GaN, complex of iron on the gallium site and phosphorus on the nitrogen site, defect charge 0, electron spin 5/2, point symmetry close to C_3v
functional: PBEsol on HSE06 geometries
total iron spin population: 3.67 electrons
total gallium spin population: 0.24 electrons
total nitrogen spin population: 0.87 electrons
total phosphorus spin population: 0.22 electrons

C-type O3Y2, iron on the yttrium site, charge -1, spin 2, on the Y site with 6 O at a mean 2.28 Å, about Ci symmetry
functional: r²SCAN on HSE06 geometries
total iron spin population: 3.72 electrons
total oxygen spin population: 0.27 electrons
total yttrium spin population: 0.01 electrons

β-Ga2O3 in C2/m, complex of iron on the gallium site and zinc on the gallium site, S = 3/2 center of charge +1 and roughly C1 symmetry, on one Ga site coordinated by 4 O at 1.84 Å on average and another by 6 O at 2.00 Å on average
functional: DD-PBE0 on HSE06 geometries
remark: the ground state is unsure
total iron spin population: 2.80 electrons
total gallium spin population: 0.03 electrons
total oxygen spin population: 0.17 electrons
total zinc spin population: 0.01 electrons